PBEsol on HSE06 geometries run on wurtzite GaN (space group P6₃mc, #186), F substitutional on N neighboring an As substitutional on N, charge +1, spin 1/2, about C1 symmetry, nucleus: Ga with 3 N at 1.92 to 1.94 Å, 2.9 Å from the atom with the most spin (remark: this charge is never the stable one; the isotropic part lacks core polarization) finished: Fermi contact term for ⁶⁹Ga = 369 MHz, anisotropic part (A∥ − a_iso)/2 of the ⁶⁹Ga hyperfine interaction = 38.4 MHz
r2SCAN on HSE06 geometries run on beta-Ga2O3 (space group C2/m), C on O's site next to Li on Ga's site, charge +1, spin 1/2, on the Ga site with 6 O at a mean 2.00 Å and the O site with 4 Ga at a mean 2.01 Å, about Cs symmetry, nucleus: Ga with 5 O at 1.91 to 2.00 Å, 3.41 Å from the atom with the most spin, mean of 2 alike (remark: this charge is never the stable one; the isotropic part lacks core polarization; in a test radical the isotropic part was over 25% off the all-electron value) finished: Fermi contact term for ⁶⁹Ga = 28.4 MHz, anisotropic part (A∥ − a_iso)/2 of the ⁶⁹Ga hyperfine interaction = 1.63 MHz